Task: estimate the r2SCAN+rVV10 result for Rb2TlTeS (space group P21/m).
Answer: mean energy of the filled tellurium 5s states measured from the Fermi level -10.93 eV, number of electrons in occupied 5p states per Te atom 4.6, mean energy of the filled tellurium 5p states measured from the Fermi level -2.18 eV, number of electrons in occupied 3p states per S atom 5.1 and mean energy of the filled sulfur 3p states measured from the Fermi level -1.85 eV

Task: estimate the DFT (r2SCAN) result for hexagonal Ti5CSb3 (space group No. 193).
Answer: reflectance at 450 nm 47 %, reflectance at 550 nm 50 %, reflectance at 633 nm 50 % and reflectance at 650 nm 51 %

Task: estimate the DFT (r2SCAN) result for cubic YMgAg2 (space group No. 225).
Answer: shear modulus G 17.7 GPa, elastic modulus 49.0 GPa, ν 0.39, mass density 6.47 g/cc, bulk modulus of elasticity 71.4 GPa and universal elastic anisotropy (AU) 0.05

Q: What does hybrid DFT (HSE06) give for RbAs2S4 (space group P-1)?
A: The theoretical band gap is 2.47 eV.

Q: What does DFT (r2SCAN) give for monoclinic Cs2Cu3SnF12 (space group No. 14)?
A: The formation energy relative to the convex hull is 0.0 meV per atom, the cohesion energy is 3.92 eV atom⁻¹, the mass density is 4.52 g/cc and the spin-orbit-corrected formation energy per atom is -2.425 eV atom⁻¹.

Q: What does DFT (r2SCAN) give for monoclinic PtCuAl (space group No. 12)?
A: The Vzz(Al) is 0.79 ×10²¹ V/m², the aluminum electric field gradient (EFG) asymmetry parameter is 0.70, the magnitude of e²qQ/h at the Al site is 2.81 MHz and the highest NQR transition frequency for Al is 0.780 MHz.

Task: estimate the r2SCAN shifted to the HSE06 gap result for tetragonal PtSO4 (space group No. 84).
Answer: n∞ 1.87, high-frequency dielectric constant 3.51, refractive index at 589 nm 1.91, birefringence in the long-wavelength limit 0.109, birefringence at 589 nm 0.127 and constringence 32

Q: What does hybrid DFT (HSE06) give for rhombohedral Ra2LaWO6 (space group No. 166)?
A: The magnitude of the largest W magnetic moment within atomic spheres is 0.41 Bohr magnetons.

Q: What does r2SCAN+rVV10 give for orthorhombic CdInBr3 (space group No. 62)?
A: The Vzz(Cd) is 2.22 ×10²¹ V/m², the cadmium electric field gradient (EFG) asymmetry parameter is 0.83, the Vzz(In) is -1.95 ×10²¹ V/m², the indium electric field gradient (EFG) asymmetry parameter is 0.42, the magnitude of e²qQ/h at the In site is 36.4 MHz and the highest NQR transition frequency for In is 5.97 MHz.

Task: estimate the DFT (r2SCAN) result for MgAg6 (space group R-3m).
Answer: hyperbolic window width 0.00 eV and average interband dielectric loss factor ε″ over the 800–2500 nm band 8.8

Task: estimate the DFT (r2SCAN) result for Ca3Ir4Sn13 (space group Pm-3n).
Answer: formation enthalpy -0.44 eV atom⁻¹

Task: estimate the r2SCAN+rVV10 result for rhombohedral CsK2Au3Bi2 (space group No. 166).
Answer: Bader volume averaged over Cs sites 38.9 Å3, Bader volume averaged over K sites 21.6 Å3, Bader volume averaged over Au sites 29.8 Å3 and Bader volume averaged over Bi sites 41.9 Å3